At the r2SCAN+rVV10 level, Au single atom on defective free-standing graphene with one C vacancy (as adsorbed, periodic sheet model with 71 atoms) shows a vacuum level on the atom's side minus Fermi level of 4.10 eV.
At the r2SCAN+rVV10 level, the reaction O-H* + AlHMe2 → O-AlMe2* + H2 (first ligand exchange) on α-cristobalite SiO2(101) with 4.9 single silanols per nm² (1.63 nm² cell) shows an E_HOMO (slab, vs. vacuum, after reaction, any gas product removed) of -6.48 eV, a slab ε_LUMO referenced to the vacuum level (after the step, any evolved gas removed) of -1.65 eV and a reaction-induced change in the cell's outward surface dipole, with any gaseous byproduct removed, relative to the surface before the step of 0.01 e Å.
According to rev-vdW-DF2, an ordered monolayer of the carboxylic acid C7HF5O2 (R-COOH → RCOO* + ½ H2, R = pentafluorophenyl) on clean Cu(111) (1-molecule cell, 2.6 molecules/nm²) has a mean molecule–substrate bond count of 2 per molecule and a mean molecule–substrate oxygen–copper bond distance of 2.01 Å.
According to transition-state theory on optB88-vdW//r2SCAN+rVV10, the reaction HfCp(NMe2)3 → C11H22HfN3* + H* (by C-H scission; HfCp(NMe2)3 = (cyclopentadienyl)tris(dimethylamido)hafnium) at a full inhibitor layer of isopropanol (bound by iPrOH → C3H7O* + ½ H2; 3.8 per nm²), less one molecule per cell, on bare Ru(0001) (1.57 nm² cell, gas at 10 Pa) (remark: not checked against measurements; an unconfirmed saddle; assumes that the H is carried off; the inhibitors move aside, over an unknown barrier; with estimated vibrations) has a log10 of the site-normalized net reaction rate in s⁻¹ at 150 °C, with competing channels neglected of 2.6, a log10 of the site-normalized net reaction rate in s⁻¹ at 250 °C, with competing channels neglected of 0.7 and a log10 of the site-normalized net reaction rate in s⁻¹ at 350 °C, with competing channels neglected of -0.5.
At the r2SCAN+rVV10 level, a single CO molecule on a free-standing h-BN monolayer with a pore formed by removing one six-membered ring and passivating each of the 6 edge atoms with one H (in its physisorption well on the way out) shows a center-of-mass height h_COM measured from the sheet midplane of 2.49 Å, an in-plane distance from the molecule's centre of mass to the defect centre of 0.55 Å, an angle between the line from the molecule's O to its C and the normal that points away from the sheet of 85 degrees, a Bader charge q of the molecule of -0.01 e, a minimum molecule–sheet distance d(C_mol–B_sheet) of 3.24 Å and a minimum molecule–sheet distance d(C_mol–H_sheet) of 2.93 Å.
According to r²SCAN, a Zn atom (bonded to 4 O at 1.89 to 2.39 Å) in a-In–Ga–Zn–O with cation ratio In:Ga:Zn = 3:1:2 (no defects, quench #3) (remark: such values missed their lab check; a learned potential made the glass) has an electric quadrupole interaction constant C_Q(⁶⁷Zn) of 41.4 MHz and an asymmetry parameter of the nuclear quadrupole interaction of 0.53.
At the DD-PBE0 on HSE06 geometries level, zinc replacing gallium in β-Ga₂O₃ (charge 0, spin 1/2, on the Ga site with 4 O at a mean 1.84 Å, about Cs symmetry, nucleus: Ga with 6 O at 1.92 to 2.08 Å, 2.05 Å from the atom with the most spin, mean of 2 alike) (remark: the isotropic part lacks core polarization) shows a ⁶⁹Ga isotropic hyperfine coupling of -50.8 MHz and a Ga-69 dipolar hyperfine constant A_dip (A∥ = A_iso + 2A_dip) of -0.62 MHz.
According to harmonic transition-state theory on optB88-vdW//rev-vdW-DF2, the step in which adsorbed CHCHCHCHC and adsorbed O react to give adsorbed CHCCHCHC and adsorbed OH on Ni(111) (remark: the same calculation in rev-vdW-DF2 missed its lab check on barriers; a much lower path may exist) has a log10 of the site-normalized forward rate constant in s⁻¹ at unit coverages, 200 °C of -0.8, a log10 of the site-normalized forward rate constant in s⁻¹ at unit coverages, 300 °C of 1.7, a log10 of the site-normalized forward rate constant in s⁻¹ at unit coverages, 400 °C of 3.5 and a log10 kb (s⁻¹ per site, unit coverages) at 300 °C of 0.5.
According to rev-vdW-DF2, Sb substituting for one Si atom at a depth of 2.6 Å in Si-terminated RhSi(011) (MnP structure) (unit cell with b < a < c) has a h_Sb above the clean-surface top atomic plane of -2.36 Å, a shift of Sb from its lattice site of 0.19 Å, a Sb–Rh nearest-neighbour distance of 2.54 Å, a Sb–Si nearest-neighbour distance of 2.85 Å, a Bader charge of the antimony atom of 0.72 e and a maximum displacement of the host atoms of 0.44 Å.
At the HSE06 level, an interstitial ruthenium atom in corundum (Al₂O₃) (spin-polarized, total moment 1 μB at charge state -1 and 0 μB at charge state -2) (remark: one charge is never the lowest (negative U); such energies were too low in their lab check) shows a vertical photoionization energy for electron emission from charge state -2 of 3.34 eV and a photon energy of vertical emission on hole capture at charge -2, if radiative of 4.77 eV.
According to scalar-relativistic LDA, an isolated pair of neutral Sn and Tl atoms (lowest electronic state found, relative to the separate atoms) (remark: not checked against measurements; lacks spin-orbit coupling, which matters here) has an interatomic potential energy U(r) at r = 1.2 Å of 141.8 eV, an interatomic potential energy U(r) at r = 1.3 Å of 90.97 eV, an interatomic potential energy U(r) at r = 1.4 Å of 58.41 eV, an interatomic potential energy U(r) at r = 1.5 Å of 37.42 eV, an interatomic potential energy U(r) at r = 1.6 Å of 23.76 eV and an interatomic potential energy U(r) at r = 1.8 Å of 8.893 eV.
At the ωB97M-V//ωB97X-D3(BJ) level, the gas-phase dissociative electron attachment e⁻ + Nb(NtBu)(OH) → Nb(NtBu) + OH⁻ (remark: not checked against measurements; a ground state's spin is unsure) shows a thermochemical threshold at 0 K of 3.17 eV.
At the RPBE level, hexagonal WC (P6̄m2, #187) (remark: not checked against measurements) shows a combined area of the spin-up and spin-down Fermi surfaces of 11.3 Å⁻², a mean Fermi velocity vF of 5.32 ×10⁵ m/s and a DOS at EF of 0.151 states/(eV atom).
According to r2SCAN+rVV10, an O vacancy near the interface of SiO2 on Si0.75Ge0.25(001) strained to Si (0.9 Å into the Si0.75Ge0.25 from interface 1, total charge 0, reaction: Si-Si + HF → Si-F + H-Si) (remark: one path at one site in one model; not checked against measurements) has a reverse barrier of 2.37 eV.
At the RPBE on r2SCAN geometries level, manganese diffusing by the vacancy mechanism in TiN (Fm3̄m, #225) (occupying the N lattice site, associated with a missing N atom) (remark: not checked against measurements; activation energies built on it missed their lab check) shows an Em (3D) of 2.22 eV and a highest saddle-point energy for solute jumps, relative to the most stable solute–vacancy pair of 0.37 eV.
According to PBE0-D3(BJ)//ωB97X-D3(BJ), the gas-phase dissociation Ru(allyl)(CO)3 → Ru(CO)3 + allyl (remark: not checked against measurements) has a bond dissociation energy at 0 K of 2.58 eV.
At the HISS level, interstitial H near the interface of HfO2/SiO2 on Si(110) (0.1 Å into the amorphous SiO2 from interface 3, the second interface of SiO2 with HfO2, bonded to 1 O at charge +1, bonded to 2 Hf at charge -1) (remark: one site in one model; shallow levels aren't counted) shows a stable defect charge at EF − EV = 0, with EV that of Si of 1 e and a q(EF = EC), Si of -1 e.
According to HISS, oxygen vacancy (V_O) in low-density amorphous InGaZnO₄ (ρ = 5.53 g/cm³) (sample #5 (168 atoms), Fermi level at the CBM, relative to ½O₂) (remark: a learned potential made the glass; not checked against measurements) has a defect formation energy at the lowest-energy site, q = 0 of 3.01 eV.
At the LAK ΔSCF on r2SCAN geometries level, a Hf atom (bonded to 7 O at 2.05 to 2.40 Å; 2.5 Å from the defect's centre; 3.5 Å into the amorphous HfO2 from the electrode's outer plane) at an O vacancy (2.1 Å into the amorphous HfO2 from the electrode's outer plane) in a stack of amorphous HfO2 between TiN(001) electrodes with 5.2 more O per nm² (remark: atoms' shifts narrowly missed their lab check; one small model of the interface; the stack has a lower, rebuilt form; a final state screened by an electron from the metal, up to 1 eV under the poorly screened one; the oxide's binding energies are probably too high) shows a Hf 4f core-level shift relative to the free HfF₄ molecule (solid BE from EF, molecular BE from E_vac) of -8.15 eV.
At the r²SCAN level, an interstitial hydrogen atom complexed with a vacancy on the gallium sublattice in wurtzite GaN (charge -1, C1 but nearly Cs symmetry, local vibrational mode: the highest of 4, mainly a stretch of N-H) shows an ω_harm of 3278 1/cm, an ω_harm (defect H → D) of 2395 1/cm and a harmonic vibrational frequency with one ¹⁴N atom 1.03 Å from the defect's H replaced by ¹⁵N of 3271 1/cm.
At the PBEsol on r2SCAN geometries level, an interstitial K solute atom in hydrogen-containing amorphous silicon nitride (SiN:H, 20% H) (charge q = 0, average of all cells) (remark: not checked against measurements; the glass is a bond-switching model; charge or spin leaves the guest in some cells; a lower path may be missing; the guest binds to a flaw of the glass in some cells) shows a migration barrier over 10 Å from the lowest-energy site of 2.06 eV.
According to B2GP-PLYP-D3(BJ)//ωB97X-D3(BJ), the gas-phase dissociative ionization e⁻ + LaCl2 → LaCl⁺ + Cl + 2 e⁻ (remark: not checked against measurements) has a thermochemical threshold at 0 K of 10.94 eV.
According to LAK on r2SCAN geometries, an O atom (bonded to 2 In and 2 Ga at 1.89 to 2.40 Å) in a-In–Ga–Zn–O with cation ratio In:Ga:Zn = 2:1:1 (no defects, quench #1) (remark: such values missed their lab check; a learned potential made the glass) has a ¹⁷O QCC (C_Q) of 3.48 MHz.
At the scalar-relativistic r2SCAN level, a single gas-phase pair of neutral Al and Ca atoms (lowest state found, E_int/Vnn, with Vnn the nuclear repulsion energy) (remark: not checked against measurements) shows a ratio of the interatomic potential to the unscreened nuclear Coulomb repulsion at 0.15 Å of 0.373, a ratio of the interatomic potential to the unscreened nuclear Coulomb repulsion at 0.2 Å of 0.286, a ratio of the interatomic potential to the unscreened nuclear Coulomb repulsion at 0.25 Å of 0.225, a ratio of the interatomic potential to the unscreened nuclear Coulomb repulsion at 0.3 Å of 0.183, a ratio of the interatomic potential to the unscreened nuclear Coulomb repulsion at 0.35 Å of 0.154 and a ratio of the interatomic potential to the unscreened nuclear Coulomb repulsion at 0.4 Å of 0.126.